rev-vdW-DF2 + harmonic transition-state theory predicts that O diffusion into the Al-terminated γ-TiAl(110) surface (indices of the four-atom cell, the most weakly bound atom of an adsorbed layer of 10.2 O atoms/nm² (7 per cell), with the others left on the surface, from its most stable site on the surface to that up to 2.15 Å deep) (remark: not checked against measurements; the saddle leads to a state with another adatom moved) has a rate constant at 200 °C expressed as log₁₀(k/s⁻¹) of 3.4, a rate constant at 300 °C expressed as log₁₀(k/s⁻¹) of 5.1 and a rate constant at 400 °C expressed as log₁₀(k/s⁻¹) of 6.3.

HSE gives the S–vacancy pair in carbon (C) [Fd-3m, No. 227] (charge -1, spin 1/2, about D3d symmetry, nucleus: C with 4 C at 1.54 to 1.55 Å, 5.67 Å from the atom with the most spin, mean of 6 alike) a smallest-magnitude principal value of the ¹³C hyperfine tensor of 4.81 MHz, a ¹³C hyperfine tensor eigenvalue with the second-largest absolute value of 4.86 MHz, a principal ¹³C hyperfine coupling constant of largest magnitude of 6.30 MHz and a part of the ¹³C hyperfine constant a_iso due to core-electron spin polarization of -0.35 MHz.

RPBE//rev-vdW-DF2 predicts that the fragmentation of adsorbed SiClN(CH3)2 into N(CH3)2 and SiCl adspecies on Si-terminated Mo5Si3(110) (remark: not checked against measurements) has a ΔE of reaction with adsorbates at infinite separation of -0.15 eV.

HSE predicts that O_i near the a-HfO2/a-InGa3Zn2O8 interface (depth 1.1 Å in amorphous InGa3Zn2O8 measured from interface 1, bonds to 1 Hf and 1 O in the +2 charge state and to 1 Ga, 1 Hf and 1 In in the -2 state) (remark: one site in one model; this method missed its lab check; includes rebonding) has a vertical defect level above the valence band edge of amorphous InGa3Zn2O8, charge state +2 to +1 of 3.66 eV, an E(q = +1, geometry of q = +2) − E(q = +1, relaxed geometry) of 2.31 eV and a total mass-weighted displacement, +2/+1 of 19.7 amu^½ Å.

PBEsol + Landauer transport gives Co at the Σ9 (221)[1-10] symmetric tilt grain boundary in fcc Ir (occupying Ir lattice sites, 1.13 solutes per nm²) (remark: the same calculation in r2SCAN missed its lab check on pure metals' clean boundaries; what a magnetic solute adds depends strongly on the functional; may not be converged) a RA of the spin-up channel alone of 1.33 fΩ m² and a RA_↓ of 1.25 fΩ m².

rev-vdW-DF2 predicts that a 6-atom bismuth nucleus on the clean InP(110) surface (most favorable adsorption geometry found, cluster unreacted with the surface) (remark: the same calculation in r2SCAN+rVV10 missed its lab check) has a binding energy per atom relative to isolated adatoms (positive = bound) of 0.72 eV, a cohesive energy per atom of the adsorbed cluster, including its bonding to the surface, vs. free atoms (positive = bound) of 2.83 eV, a fragmentation energy into adsorbed clusters of 4 and 2 atoms of 0.95 eV and a fragmentation energy into adsorbed clusters of 3 and 3 atoms of 1.74 eV.

r2SCAN ΔSCF on r2SCAN+rVV10 geometries predicts that an O atom (in C9H17N2O3Ti; bonded to C and O) of the adsorbed product of the step O-Ti(C5H5)(NMe2)2* + O3 → O-Ti(NMe2)2(C5H5O3)* (earlier: TiCp(NMe2)3 binds at O-H and loses NMe2 as HNMe2) on low-cristobalite SiO2 (101) facet terminated by single silanols at 4.9/nm² (adsorbed at an areal density of 0.61/nm²) (remark: not checked against measurements; the product may have lower forms) has an initial-state contribution to the O 1s core-level shift relative to O bonded to O in gas-phase O3 of -0.77 eV.

r2SCAN+rVV10 gives the etch step (*N)3SiF + HF(g) + HF(g) → (*N)2SiF2 + *NH + HF(g) (HF breaking the Si-N back bond, with a second HF as the proton's relay) on amorphous Si3N4 surface terminated with 4.3 NH2 and 4.3 NH per nm² (Si center, neighbors before reaction F (1.60 Å), N (1.73 Å), N (1.76 Å) and N (1.78 Å), scission of the 1.78 Å bond, 1.16 nm² cell) (remark: its edge-sharing tetrahedra may be unusually reactive; one patch of a glass that a learned potential made; one site of one small amorphous model; the surface is metastable, as it has a lower form) a calculated thin-slab E_gap incl. surface states after reaction and desorption of any volatile product of 3.91 eV.

PBEsol on HSE06 geometries predicts that Mn at the Ge position in rutile germanium dioxide (charge -1, spin 2, about D2h symmetry, nucleus: Ge with 6 O at 1.87 to 1.93 Å, 3.41 Å from the atom with the most spin, mean of 4 alike) (remark: the isotropic part lacks core polarization) has an isotropic hyperfine coupling A_iso of the ⁷³Ge nucleus of -1.32 MHz and a ⁷³Ge anisotropic hf coupling A_aniso (A∥ = A_iso + 2A_aniso) of -0.09 MHz.

rev-vdW-DF2 predicts that an ordered monolayer of the thiol C12H23F3S (R-SH → RS* + ½ H2, R = 12,12,12-trifluorododecyl) on adsorbate-free Ta(110) surface (packing density 3.26 molecules/nm², 1 per supercell) (remark: this kind of calculation missed its lab check; such changes were mostly too negative) has a work function shift ΔΦ on coating of -1.31 eV.

harmonic transition-state theory on rev-vdW-DF2 gives the reaction Al(N(CH3)2)3* + CuI* → Al(N(CH3)2)3I* + Cu* on Al/Cu-terminated η2-CuAl(001) (axes b < c < a) (remark: this method missed its lab check on barriers; the barrier may be too low, as DFT didn't follow the whole path) a log10(k_f/s⁻¹) at 200 °C, per site at unit coverages of -1.1, a log10(k_f/s⁻¹) at 300 °C, per site at unit coverages of 1.2, a log10(k_f/s⁻¹) at 400 °C, per site at unit coverages of 2.8 and a log10 of the site-normalized backward rate constant in s⁻¹ at unit coverages, 300 °C of 6.9.

harmonic transition-state theory on r2SCAN+rVV10//rev-vdW-DF2 gives the reaction CHCHCCHCHCO* → CHCHCCHCH* + CO* on Rh(100) (remark: the same calculation in rev-vdW-DF2 missed its lab check on barriers) a log10 of the forward rate constant in s⁻¹ at 200 °C of 7.5, a log10 of the forward rate constant in s⁻¹ at 300 °C of 8.7, a log10 of the forward rate constant in s⁻¹ at 400 °C of 9.5 and a log10 of the site-normalized backward rate constant in s⁻¹ at unit coverages, 300 °C of 2.0.

LC-ωPBE-D3(BJ)/SMD//B3LYP-D4 gives Si(SiH3)F2-H + OH⁻ + N(CH3)4⁺ (aq), Si-H bond cleavage (Si cluster) (associative mechanism, 3 additional explicit waters, preformed etchant complex at 1 mol/L) (remark: this method missed its lab check; no saddle was found, so a constrained structure stands in for it; in ωB97M-V/SMD it lies below a neighboring minimum, so is no barrier from that side) a relative free energy of TS2 at 25 °C (Si-H cleavage, separated reactants taken as zero) of 6.8 kJ/mol.

r2SCAN+rVV10 predicts that the removal of one surface atom as GeF4(g) on initially bare Si0.5Ge0.5(100), with buckled dimers (p(2×2)), after adsorbing 4.9 HF per nm² (1.23 nm² cell) (remark: not checked against measurements; a rebuilt layer, which a real surface needn't reach; an upper bound; one random arrangement of the alloy) has a lowest removal energy found among the sites, with any ligands supplied by the surface of 6.95 eV.

LAK on r2SCAN geometries predicts that an O atom (bonded to 2 In and 1 Zn at 1.92 to 2.14 Å) in In-Zn-O in the amorphous phase (In:Zn at. ratio 1:5) (defect-free, melt-quenched sample 6) (remark: such values missed their lab check; a learned potential made the glass; the sign means little, as η is near 1) has a ¹⁷O NMR quadrupolar coupling parameter C_Q of 3.20 MHz.

r²SCAN predicts that interstitial He (He_{i}) diffusion in dititanium nitride (Ti2N) [P42/mnm, No. 136] (highest TS for [001] diffusion, He coordination: 4 Ti + 1 N) has a minimum He-Ti distance of 1.88 angstrom, a minimum He-N distance of 2.37 angstrom, a distance between the He atom and the closest Ti site of the perfect lattice of 1.70 angstrom and a He jump distance of 1.00 angstrom.

HSE gives Se-substitutional Sb in freestanding ML 1T-SnSe2 (remark: depends on the cell's size; not checked against measurements) a q = 0 formation energy w.r.t. solid Sb and solid Se of 1.62 eV.

r2SCAN ΔSCF on r2SCAN+rVV10 geometries predicts that a surface Zn atom (bonded to 4 O; 2.5 Å below the adsorbate-free surface's top heavy atom) beside the adsorbed product of the step O-In(acac)2* + H2O → O-In(OH)(acac)* + Hacac (earlier: In(acac)3 binds at O-H and loses acac as Hacac) on amorphous InGaZnO4 with 6.9 OH per nm² (coverage 0.86 per nm²) (remark: its lab check passed, but had no case like this; one small patch, and a learned potential made the glass; the surface is metastable, as it has a lower form; the product may have lower forms) has a Zn 2p3/2 BE shift from the substrate signal of 0.02 eV, a Zn 2p3/2 initial-state shift vs. the substrate line of -0.16 eV and a core-hole screening contribution to the Zn 2p3/2 BE shift relative to the substrate signal of 0.18 eV.

RPBE//r2SCAN+rVV10 gives initially bare 4H-SiC(11-20), after adsorbing 29.8 H per nm² (1.07 nm² cell) (remark: a rebuilt layer, which a real surface needn't reach; r2SCAN+rVV10 missed its lab check on level shifts) an E_vac(modified) − E_vac(unmodified), each relative to the potential deep in the slab of -0.53 eV.

r2SCAN+rVV10//rev-vdW-DF2 gives the dissociation of adsorbed N2O into adsorbed NO and N on CH2CHCH2-precovered Mo(110) (2.7 CH2CHCH2 per nm²) (periodic surface cell of 1.12 square nanometres) (remark: the same calculation in rev-vdW-DF2 missed its lab check on clean surfaces' barriers; the clean surface's value is doubtful) a transition-state energy relative to that on the clean surface, both referenced to the gas phase of -0.25 eV.

r2SCAN+rVV10//rev-vdW-DF2 predicts that the reaction SiH3N(CH3)2* → SiH2N(CH3)2* + H* on Co/Si-terminated CoSi(100) precovered with 13.7 Si per nm² (1.17 nm² cell) (remark: the same calculation in rev-vdW-DF2 missed its lab check on clean surfaces' barriers; the slab's lower magnetic state isn't used) has an intrinsic activation energy of the surface step, from the adsorbed reactant of 0.78 eV and an E_a,app (from the gas-phase reactant) of -0.29 eV.

r²SCAN gives a Zn atom (bonded to 4 O; 2.98 Å from the defect) at an O vacancy with two H 4.3 Å away (charge 0; as two H on metals; the missing O was bonded to 4 In; the metals nearest to the vacant site are In at 2.2 Å, In at 2.7 Å, In at 2.7 Å, In at 2.9 Å and Zn at 3.0 Å) in In-Zn-O in the amorphous phase (In:Zn at. ratio 1:2) (remark: not checked against measurements; a learned potential made the glass; includes a lasting rearrangement of the glass; with the core hole its sign may differ) an initial-state Zn 1s core-level binding energy shift relative to the Zn average in the defect-free film of -0.25 eV and an initial-state ΔBE(Zn 1s) vs. the same atom without the defect of -0.05 eV.

transition-state theory on RPBE//r2SCAN+rVV10 predicts that the reaction NH3(g) → NH2* + H* (dissociative adsorption; NH2 goes to the Ga atom and H to the Sb atom) at two bonded surface atoms (bare Ga and bare Sb) on adsorbate-free GaSb(110) (1.58 nm² simulation cell) (remark: r2SCAN+rVV10 missed its lab check on barriers) has a common logarithm of the barrier-crossing frequency per free site, in s⁻¹, from the gas at 1 Torr and 400 °C of -6.7, a common logarithm of the barrier-crossing frequency per free site, in s⁻¹, from the gas at 1 Torr and 550 °C of -4.8, a common logarithm of the barrier-crossing frequency per free site, in s⁻¹, from the gas at 1 Torr and 700 °C of -3.5, a log10 of the rate constant in s⁻¹ from the adsorbed state at 400 °C of -0.1, a log10 of the rate constant in s⁻¹ from the adsorbed state at 550 °C of 2.4 and a log10 of the rate constant in s⁻¹ from the adsorbed state at 700 °C of 4.2.

PBEsol on rescaled r2SCAN geometries predicts that an isolated 1.22 nm thick (100) slab of AlPt [P213, No. 198] (thickness 10 atomic layers, each face terminated by Al and Pt and cut 0.92 Å above the subsurface Al/Pt layer, ordered Cl adatoms on the top face only, areal density 4.2 nm⁻²) (remark: this method missed its lab check on elements' work functions) has a work function Φ averaged over both faces of 5.15 eV.